Task: estimate the DD-r²SCAN result for Ca on Ga's site next to Sn on Ga's site in wurtzite GaN (space group P63mc) (in its lowest form at each charge) (remark: not checked against measurements).
Answer: V_rel (q = 0) 17.1 Å^3, formation energy sensitivity to equibiaxial tensile strain in the (001) plane for the defect with charge 0, ∂E_form/∂ε -401 meV/%, lowest slope of formation energy vs. tensile strain among defect orientations, uniaxial stress along [100], charge 0 -137 meV/% and rate of change of the formation energy with uniaxial-stress tensile strain along [100], q = 0, highest value over orientations -134 meV/%

Q: What does DFT-r2SCAN give for Nb on Zr's site next to Si on Zr's site in monoclinic ZrO2 (space group P21/c) (in its lowest form at each charge) (remark: not checked against measurements)?
A: The relaxation volume (charge state -1, electron reservoir at the VBM) is 3.8 Å^3 and the charge-state -1 relaxation volume, Fermi level pinned to the conduction band edge is 3.7 Å^3.

Q: What does DD-r²SCAN give for gallium on the silicon site adjacent to gallium on the silicon site in 4H-silicon carbide (most stable configuration of each charge state) (remark: the pair may not be bound; not checked against measurements)?
A: The relaxation volume (charge state -2, electron reservoir at the VBM) is 9.3 Å^3, the charge-state -2 relaxation volume, Fermi level pinned to the conduction band edge is 8.4 Å^3, the biaxial strain coefficient of the formation energy ((001) plane, tensile strain positive) in charge state -2, Fermi energy at the valence-band maximum is -182 meV/%, the strain derivative of the defect formation energy for uniaxial stress along [100] (tensile strain positive), charge state -2, EF at the VBM, minimum over defect orientations is -75 meV/% and the formation energy change per unit tensile strain under [100] uniaxial stress, highest value over orientations, q = -2, EF at the valence band maximum is -68 meV/%.

Q: What does DD-r²SCAN give for nitrogen on the oxygen site adjacent to boron on the silicon site in sinoite (disilicon dinitride oxide) (most stable configuration of each charge state) (remark: not checked against measurements)?
A: The V_rel (q = 0) is -5.3 Å^3.

Task: estimate the DFT-HSE06 result for Al on Y's site next to a vacancy of O in cubic Y2O3 (space group Ia-3) (in its lowest form at each charge) (remark: not checked against measurements).
Answer: V_rel (q = 0) -8.2 Å^3, (dE_f/dε_∥)_min over orientations, (001) biaxial strain, tension positive, q = 0 40 meV/%, largest (most positive or least negative) strain derivative of the formation energy among defect orientations, (001) biaxial tension, q = 0 98 meV/%, lowest slope of formation energy vs. tensile strain among defect orientations, uniaxial stress along [110], charge 0 9 meV/% and rate of change of the formation energy with uniaxial-stress tensile strain along [110], q = 0, highest value over orientations 57 meV/%

Task: estimate the DFT-r2SCAN result for a hydrogen interstitial defect adjacent to substitutional silver in Si (silicon) (most stable configuration of each charge state).
Answer: relaxation volume (charge state +1, electron reservoir at the VBM) 9.2 Å^3, charge-state +1 relaxation volume, Fermi level pinned to the conduction band edge 6.4 Å^3, min. slope of formation energy vs. (001) biaxial tensile strain across orientational variants of the defect, q = +1, EF = VBM -193 meV/%, (dE_f/dε_∥)_max over orientations, (001) biaxial strain, tension positive, q = +1, EF = E_VBM -9 meV/%, strain derivative of the defect formation energy for uniaxial stress along [110] (tensile strain positive), charge state +1, EF at the VBM, minimum over defect orientations -134 meV/% and formation energy change per unit tensile strain under [110] uniaxial stress, highest value over orientations, q = +1, EF at the valence band maximum 19 meV/%

Q: What does DD-r²SCAN give for a rhodium interstitial defect in corundum (alumina) (most stable configuration of each charge state) (remark: not checked against measurements)?
A: The relaxation volume (charge state +3, electron reservoir at the VBM) is 17.6 Å^3, the charge-state +3 relaxation volume, Fermi level pinned to the conduction band edge is 41.7 Å^3, the biaxial strain coefficient of the formation energy ((001) plane, tensile strain positive) in charge state +3, Fermi energy at the valence-band maximum is 19 meV/% and the dE^f/dε under [100] uniaxial tension, charge state +3, EF = EV is 7 meV/%.

Task: estimate the DFT-r2SCAN result for sulfur on the nitrogen site adjacent to boron on the aluminum site in AlN (aluminum nitride) (most stable configuration of each charge state) (remark: not checked against measurements).
Answer: relaxation volume (charge state -1, electron reservoir at the VBM) 7.1 Å^3, charge-state -1 relaxation volume, Fermi level pinned to the conduction band edge 0.4 Å^3, biaxial strain coefficient of the formation energy ((001) plane, tensile strain positive) in charge state -1, Fermi energy at the valence-band maximum -225 meV/%, strain derivative of the defect formation energy for uniaxial stress along [100] (tensile strain positive), charge state -1, EF at the VBM, minimum over defect orientations -120 meV/% and formation energy change per unit tensile strain under [100] uniaxial stress, highest value over orientations, q = -1, EF at the valence band maximum 0 meV/%

Q: What does DFT-r2SCAN give for a hydrogen interstitial defect adjacent to substitutional magnesium in C (carbon) (space group Fd-3m, #227) (most stable configuration of each charge state)?
A: The V_rel (q = 0) is 13.0 Å^3, the (dE_f/dε_∥)_min over orientations, (001) biaxial strain, tension positive, q = 0 is -681 meV/%, the largest (most positive or least negative) strain derivative of the formation energy among defect orientations, (001) biaxial tension, q = 0 is -596 meV/%, the lowest slope of formation energy vs. tensile strain among defect orientations, uniaxial stress along [110], charge 0 is -381 meV/% and the rate of change of the formation energy with uniaxial-stress tensile strain along [110], q = 0, highest value over orientations is -237 meV/%.

Q: What does DFT-HSE06 give for titanium on the hafnium site adjacent to fluorine on the oxygen site in HfSiO4 (hafnium silicate) (space group I41/amd, #141) (most stable configuration of each charge state) (remark: not checked against measurements)?
A: The V_rel (q = 0) is -0.7 Å^3.

Q: What does DFT-HSE06 give for C on O's site next to C on Si's site in α-quartz SiO2 (space group P3221) (in its lowest form at each charge) (remark: depends on the cell's size; not checked against measurements)?
A: The V_rel (q = 0) is -15.2 Å^3, the formation energy sensitivity to equibiaxial tensile strain in the (001) plane for the defect with charge 0, ∂E_form/∂ε is 141 meV/%, the lowest slope of formation energy vs. tensile strain among defect orientations, uniaxial stress along [100], charge 0 is 25 meV/% and the rate of change of the formation energy with uniaxial-stress tensile strain along [100], q = 0, highest value over orientations is 123 meV/%.

Task: estimate the DD-r²SCAN result for scandium on the magnesium site adjacent to fluorine on the oxygen site in MgO (magnesium oxide) (most stable configuration of each charge state) (remark: not checked against measurements).
Answer: relaxation volume (charge state +1, electron reservoir at the VBM) 8.1 Å^3 and charge-state +1 relaxation volume, Fermi level pinned to the conduction band edge 18.5 Å^3